Computed values

- isolated Rh adatom at an Zn-alloyed A-type step edge on Rh(111) (Zn in alternate edge sites): transition-state theory on r2SCAN+rVV10 with PBEsol's prefactor (remark: this method missed its lab check on barriers; the slab's magnetism may be an artefact; the added element's arrangement is assumed; only a scale, as the barrier is under 3 kT) intralayer hop rate per path on the terrace, 400 °C 1.6e+11 s⁻¹
- a single Cu adatom at a B step (with a triangular microfacet), with Mg in every second site of its edge, of Cu(111): transition-state theory on PBEsol with r2SCAN+rVV10's prefactor (remark: the same calculation in r2SCAN+rVV10 missed its lab check on barriers; the adatom is metastable, as it's lower once it enters or rearranges the surface; the added element's arrangement is assumed; only a scale, as the barrier is under 3 kT) intralayer hop rate per path on the terrace, 100 °C 1.7e+11 s⁻¹, intralayer hop rate per path on the terrace, 250 °C 3.4e+11 s⁻¹, intralayer hop rate per path on the terrace, 400 °C 5.1e+11 s⁻¹